First-principles data

millerite (NiS); RPBE; DOS near E$_F$ (about ±0.4 eV) 0.507 states/eV per atom
SrFeCO2 [P4/mmm], N substituting for C, 16.7% N; PBEsol; DOS near E$_F$ (about ±0.4 eV) 0.401 states/eV per atom; spin polarization near the Fermi level -22.81 %; M$_{tot}$ per cell 10.45 Bohr magnetons; largest local magnetic moment (spin contribution) 1.959 Bohr magnetons
TaNbS$_2$Se$_2$, neutral Se-on-S antisite defect in a sheet, 36-atom simulation cell; PBE; DOS near E$_F$ (about ±0.4 eV) 0.492 states/eV per atom
TiNbCN [P$\bar{6}$m2], neutral N vacancy (next to 1 Nb and 4 Ti), 36-atom simulation cell; rev-vdW-DF2; DOS near E$_F$ (about ±0.4 eV) 0.475 states/eV per atom
rock-salt EuS [Fm$\bar{3}$m], Sb substituting for S, dopant: Sb, 12.5%; PBE; DOS near E$_F$ (about ±0.4 eV) 0.928 states/eV per atom; spin polarization near the Fermi level 89.67 %; M$_{tot}$ per cell 54.98 Bohr magnetons; largest local magnetic moment (spin contribution) 6.558 Bohr magnetons
LiRhB$_2$ [P$\bar{6}$m2], C substituting for B, 1 out of 12; PBE (remark: doubtful: the average over energy may be far from the value at the Fermi level itself, and can even change the other way); DOS near E$_F$ (about ±0.4 eV) 0.367 states/eV per atom
PtNiSi2 [Pmc21], neutral Pt interstitial, 32-atom cell; PBEsol; DOS near E$_F$ (about ±0.4 eV) 0.262 states/eV per atom
Al$_2$Cu [P$\bar{3}$m1], Fe substituting for Cu, 1 out of 9; PBEsol; DOS near E$_F$ (about ±0.4 eV) 0.339 states/eV per atom; spin polarization near the Fermi level -18.81 %; M$_{tot}$ per cell 1.428 Bohr magnetons; largest local magnetic moment (spin contribution) 1.506 Bohr magnetons
Si5C [I-4m2], B substituting for C, 1 in 5; PBEsol (remark: doubtful); DOS near E$_F$ (about ±0.4 eV) 0.148 states/eV per atom
TaNbVN$_3$ [R3]; PBE; DOS near E$_F$ (about ±0.4 eV) 0.133 states/eV per atom
CoCuSi$_4$ [R$\bar{3}$m], As substituting for Si (10-fold site), biaxially strained by +4.5% in the (0001) plane ({111} in cubic notation), substituted fraction 1/16; SCAN; DOS near E$_F$ (about ±0.4 eV) 0.314 states/eV per atom
GeSb$_2$Te$_4$ [R$\bar{3}$m]; PBE; DOS near E$_F$ (about ±0.4 eV) 0.476 states/eV per atom